{"formula": "tetragonal ordered KBr0.5I0.5", "sg": "P4/mmm", "case": "+2.25% shear strain between [100] and [001]", "xc": "HSE06@PBE", "computed band gap [eV]": 3.99}
{"formula": "tetragonal Zn4CuO5", "sg": "I-4m2", "xc": "SevenNet-0 (machine-learned potential)", "shear modulus (Hill average) [GPa]": 29.82, "Young's modulus (Hill average) [GPa]": 83.15, "elastic constant C11 [GPa]": 189.2, "elastic constant C12 [GPa]": 84.08, "elastic constant C13 [GPa]": 122.0, "elastic constant C33 [GPa]": 143.8}
{"formula": "hexagonal ordered In0.25Sc0.75N", "sg": "P-6m2", "xc": "DFT-PBE", "hole mass (harmonic mean over directions) [m_e]": 0.288}
{"formula": "hexagonal Ga2AgZr6", "sg": "P-62m", "xc": "DFT-PBEsol", "volume [Å³/atom]": 20.3}
{"formula": "cubic Zn4S3O", "sg": "P-43m", "xc": "PBE+D4", "computed band gap [eV]": 1.08}
{"formula": "rhombohedral V2Ti3C2N3", "sg": "R3m", "case": "+1.8% shear strain between [0001] and [1-100]", "xc": "DFT (LDA)", "density of states within about 0.2 eV of the Fermi level [states/eV per atom]": 0.443, "energy relative to the unstrained cell [meV/atom]": 2.214, "shear stress [GPa]": 4.419}
{"formula": "orthorhombic ordered In0.75Ga0.25Se", "sg": "Cmmm", "xc": "PET-MAD-S 1.6 (machine-learned potential)", "remark": "without LO-TO splitting", "highest zone-center phonon frequency [cm-1]": 153}
{"formula": "trigonal ordered In0.25Ga0.75Te", "sg": "P3m1", "case": "+1% uniaxial strain along [1-100]", "xc": "MACE-MPA-0+D3(BJ) (machine-learned potential)", "volume [Å³/atom]": 30.5}
{"formula": "Bi2Te2S", "case": "two-dimensional structure, +2.4% uniaxial strain along a shortest lattice vector", "xc": "DFT-HSE06", "ionization energy [eV]": 5.98}
{"formula": "orthorhombic Al3CoTaTi", "sg": "Amm2", "xc": "DFT-PBEsol", "density of states within about 0.2 eV of the Fermi level [states/eV per atom]": 0.444}
{"formula": "karrooite (magnesium dititanate)", "sg": "Cmcm", "xc": "DFT-PBE", "formation energy [eV/atom]": -3.01, "measured": "formation enthalpy -2509.3 kJ/mol (298 K, solution calorimetry)"}
{"formula": "monoclinic NiPtGeSi", "sg": "Pm", "case": "-1.5% biaxial strain in the (010) plane, other dimensions held", "xc": "DFT-PBE", "density of states within about 0.2 eV of the Fermi level [states/eV per atom]": 0.347, "energy relative to the unstrained cell [meV/atom]": 7.201, "mean in-plane stress, positive in tension [GPa]": -5.365}